Computed values

formula  system  method  remark  result
the aqueous equilibrium H2S ⇌ HS⁻ + H⁺  ligand, in any protonation state: sulfide  r2SCAN-D4/SMD//B3LYP-D4 with no outer waters and a literature proton hydration energy  the same calculation in ωB97M-V/SMD missed its lab check; the method's mean absolute error on like measurements is 3.4 log units  pKa value at 25 °C 14.6
the aqueous equilibrium [Sb(C2O4)(OH)(H2O)] ⇌ [Sb(C2O4)(OH)2]⁻ + H⁺  ligand, in any protonation state: oxalate  ωB97M-V/SMD//B3LYP-D4 with 12 explicit outer waters  this method missed its lab check; the method's mean absolute error on like measurements is 1.6 log units  pKa value at 25 °C 2.9; standard reaction free energy ΔG° at 25 °C 16.7 kJ/mol
the aqueous equilibrium [Cu(H2O)6]²⁺ ⇌ [Cu(OH)(H2O)5]⁺ + H⁺  -  r2SCAN-D4/SMD//B3LYP-D4 with no outer waters and a literature proton hydration energy  the same calculation in ωB97M-V/SMD missed its lab check; the method's mean absolute error on like measurements is 4.0 log units  pKa value at 25 °C 3.1
aqueous protolytic equilibrium [NbO(OH)(H2O)4]²⁺ ⇄ [NbO(OH)2(H2O)3]⁺ + H⁺  -  LC-ωPBE-D3(BJ)/SMD//B3LYP-D4 with no outer waters and a literature proton hydration energy  the same calculation in ωB97M-V/SMD missed its lab check; the method's mean absolute error on like measurements is 4.1 log units  pKa value at 25 °C -7.4
aqueous protolytic equilibrium [Pb(NH3)2(H2O)2]²⁺ ⇄ [Pb(NH3)2(OH)(H2O)]⁺ + H⁺  -  ωB97M-V/C-PCM//B3LYP-D4 with no outer waters and a literature proton hydration energy  the same calculation in ωB97M-V/SMD missed its lab check  pKa value at 25 °C 3.3
conversion of [InF3(H2O)4] to [InF3(OH)(H2O)2]⁻ in water by H⁺ dissociation coupled with H2O elimination  -  LC-ωPBE-D3(BJ)/SMD//B3LYP-D4 with no outer waters and a literature proton hydration energy  the same calculation in ωB97M-V/SMD missed its lab check; the method's mean absolute error on like measurements is 4.1 log units  pKa value at 25 °C 4.1
the aqueous equilibrium [TaCl2(OH)4]⁻ ⇌ [TaOCl2(OH)3]²⁻ + H⁺  -  DLPNO-CCSD(T)/CBS//B3LYP-D4 plus ωB97M-V/SMD solvation with no outer waters and a literature proton hydration energy  the same calculation in ωB97M-V/SMD missed its lab check; the method's mean absolute error on like measurements is 4.4 log units  pKa value at 25 °C 3.7
acid dissociation [MoOF3(OH)(H2O)] ⇌ [MoO2F3(H2O)]⁻ + H⁺ in water  -  PBE0-D3(BJ)/SMD//B3LYP-D4 with no outer waters and a literature proton hydration energy  the same calculation in ωB97M-V/SMD missed its lab check; the method's mean absolute error on like measurements is 4.1 log units  pKa value at 25 °C -6.2